Computed values

With HSE06 on r²SCAN geometries, we obtain for an O atom (bonded to 2 In, 1 Ga and 1 Zn; 2.40 Å from the defect) at an O vacancy holding one H (charge +1; as H on metal; the missing O was bonded to 2 In, 1 Ga and 1 Zn; nearest metals Ga at 1.8 Å, Zn at 2.0 Å, In at 2.5 Å, In at 3.1 Å and In at 3.7 Å) in InGaZnO4 in a low-density amorphous state at 5.24 g/cm³ (remark: such values missed their lab check; a learned potential made the glass) a quadrupole coupling C_Q of ¹⁷O of 1.76 MHz.